First-principles data

LaIrSb in I41md by r²SCAN+rVV10 => electric field gradient V<sub>zz</sub> at Ir 35.6 ×10²¹ V/m², iridium electric field gradient (EFG) asymmetry parameter 0.35
IrMgLaO<sub>6</sub> in P312, No. 149 by r2SCAN => electric field gradient V<sub>zz</sub> at Ir 3.67 ×10²¹ V/m², iridium electric field gradient (EFG) asymmetry parameter 0.00, Ir NQCC (absolute value) 72.4 MHz, max. NQR freq. (Ir) 36.2 MHz
RaSr<sub>2</sub>OsO<sub>8</sub> in P2/m, No. 10 by r2SCAN => electric field gradient V<sub>zz</sub> at Os 11.2 ×10²¹ V/m², osmium electric field gradient (EFG) asymmetry parameter 0.16, Os NQCC (absolute value) 233 MHz, max. NQR freq. (Os) 117 MHz
HgAuUTe3 in Cmcm by r²SCAN+rVV10 => electric field gradient V<sub>zz</sub> at Hg 4.80 ×10²¹ V/m², mercury electric field gradient (EFG) asymmetry parameter 0.82, Hg NQCC (absolute value) 44.9 MHz, max. NQR freq. (Hg) 24.8 MHz, electric field gradient V<sub>zz</sub> at Au -13.9 ×10²¹ V/m², gold electric field gradient (EFG) asymmetry parameter 0.69
Ga<sub>3</sub>AuPd in Immm, No. 71 by r2SCAN => electric field gradient V<sub>zz</sub> at Au -6.08 ×10²¹ V/m², gold electric field gradient (EFG) asymmetry parameter 0.61
MgIr4B4 in P42/n by r2SCAN => electric field gradient V<sub>zz</sub> at Ir 17.7 ×10²¹ V/m², iridium electric field gradient (EFG) asymmetry parameter 0.33
La2IrCl in R-3m by r²SCAN+rVV10 => electric field gradient V<sub>zz</sub> at La -0.81 ×10²¹ V/m², La NQCC (absolute value) 4.05 MHz, max. NQR freq. (La) 0.868 MHz, electric field gradient V<sub>zz</sub> at Ir -16.8 ×10²¹ V/m², iridium electric field gradient (EFG) asymmetry parameter 0.00
In<sub>3</sub>PtPd<sub>2</sub>Sc<sub>3</sub> in P-62m, No. 189 by r2SCAN => electric field gradient V<sub>zz</sub> at Pt 16.6 ×10²¹ V/m², platinum electric field gradient (EFG) asymmetry parameter 0.00
CoAuSe4 in P2/m by r2SCAN => electric field gradient V<sub>zz</sub> at Au 24.1 ×10²¹ V/m², gold electric field gradient (EFG) asymmetry parameter 0.29
terbium platinum silicide (TbPt₂Si) in Pnma by r2SCAN => electric field gradient V<sub>zz</sub> at Pt -17.6 ×10²¹ V/m², platinum electric field gradient (EFG) asymmetry parameter 0.44, silicon electric field gradient (EFG) asymmetry parameter 0.36
IrFeCu<sub>2</sub>O<sub>4</sub> in P-3m1, No. 164 by r²SCAN+U => electric field gradient V<sub>zz</sub> at Ir 5.07 ×10²¹ V/m², iridium electric field gradient (EFG) asymmetry parameter 0.06, Ir NQCC (absolute value) 100 MHz, max. NQR freq. (Ir) 50.0 MHz
La8C3N in P63mc by r2SCAN => electric field gradient V<sub>zz</sub> at C -0.32 ×10²¹ V/m², carbon electric field gradient (EFG) asymmetry parameter 0.28, electric field gradient V<sub>zz</sub> at N 0.39 ×10²¹ V/m², nitrogen electric field gradient (EFG) asymmetry parameter 0.00, N NQCC (absolute value) 0.194 MHz, max. NQR freq. (N) 0.146 MHz
Ga<sub>4</sub>ZnPt<sub>2</sub> in R-3m, No. 166 by r2SCAN => electric field gradient V<sub>zz</sub> at Pt -14.4 ×10²¹ V/m², platinum electric field gradient (EFG) asymmetry parameter 0.00
OsLu<sub>2</sub>LiO<sub>6</sub> in P2<sub>1</sub>/c, No. 14 by r2SCAN => electric field gradient V<sub>zz</sub> at Os 3.25 ×10²¹ V/m², osmium electric field gradient (EFG) asymmetry parameter 0.86, Os NQCC (absolute value) 67.7 MHz, max. NQR freq. (Os) 37.7 MHz
La4IrZn in F-43m by r2SCAN => electric field gradient V<sub>zz</sub> at Ir 26.5 ×10²¹ V/m², iridium electric field gradient (EFG) asymmetry parameter 0.00, Ir NQCC (absolute value) 523 MHz, max. NQR freq. (Ir) 262 MHz
Au<sub>2</sub>Pd<sub>5</sub>Y in I4/mmm, No. 139 by r2SCAN => electric field gradient V<sub>zz</sub> at Au -0.62 ×10²¹ V/m², gold electric field gradient (EFG) asymmetry parameter 0.00, Au NQCC (absolute value) 8.20 MHz, max. NQR freq. (Au) 4.10 MHz
Ga<sub>4</sub>Au<sub>4</sub>Ca in P4<sub>2</sub>/nmc, No. 137 by r2SCAN => electric field gradient V<sub>zz</sub> at Au -12.9 ×10²¹ V/m², gold electric field gradient (EFG) asymmetry parameter 0.17
CuIrNi in Cmcm, No. 63 by r2SCAN => electric field gradient V<sub>zz</sub> at Ir 1.31 ×10²¹ V/m², iridium electric field gradient (EFG) asymmetry parameter 0.58
Al<sub>3</sub>InAu<sub>2</sub> in P-4m2, No. 115 by r2SCAN => electric field gradient V<sub>zz</sub> at Au 2.05 ×10²¹ V/m², gold electric field gradient (EFG) asymmetry parameter 0.92, Au NQCC (absolute value) 27.1 MHz, max. NQR freq. (Au) 15.3 MHz
MnHgCl<sub>4</sub> in R-3m, No. 166 by r²SCAN+U+rVV10 => electric field gradient V<sub>zz</sub> at Hg 0.075 ×10²¹ V/m², mercury electric field gradient (EFG) asymmetry parameter 0.00, Hg NQCC (absolute value) 0.699 MHz, max. NQR freq. (Hg) 0.350 MHz
Er3Al2 in P42/mnm by r2SCAN => electric field gradient V<sub>zz</sub> at Al 1.44 ×10²¹ V/m², aluminum electric field gradient (EFG) asymmetry parameter 0.60, Al NQCC (absolute value) 5.12 MHz, max. NQR freq. (Al) 1.45 MHz
SrPtAuIn in R3m by r2SCAN => electric field gradient V<sub>zz</sub> at Pt 19.5 ×10²¹ V/m², platinum electric field gradient (EFG) asymmetry parameter 0.00
GaPtMg<sub>2</sub>La in I4mm, No. 107 by r2SCAN => electric field gradient V<sub>zz</sub> at Pt -23.3 ×10²¹ V/m², platinum electric field gradient (EFG) asymmetry parameter 0.00
RbK4AuP2 in P63/mmc by r²SCAN+rVV10 => electric field gradient V<sub>zz</sub> at Au -65.1 ×10²¹ V/m², gold electric field gradient (EFG) asymmetry parameter 0.00